Simulation summary

Calculations on TaSi2(0001) on hexagonal NbN(10-10) with r²SCAN+rVV10 yield an ideal work of separation of 2.96 J/m2, a d_min (film–substrate) of 1.80 angstrom and a contact potential difference V_CPD of -1.20 eV.
With r²SCAN+rVV10, we obtain for Pnma PtGe(101) on F-43m CuCl(110) (remark: this method failed a lab check: work of separation) an ideal work of separation of 0.879 J/m2.
Calculations on cubic PbTiO3(100) on InBr(010) with r²SCAN+rVV10 yield an ideal work of separation of 0.545 J/m2, a d_min (film–substrate) of 2.57 angstrom and an interface dipole Δ of -0.0372 eV.
With r²SCAN+rVV10, we obtain for MnTe(10-12) on AlGaN2(010) [wurtzite (10-10)] an ideal work of separation of 1.25 J/m2, a d_min (film–substrate) of 1.99 angstrom and an interface dipole Δ of 0.124 eV.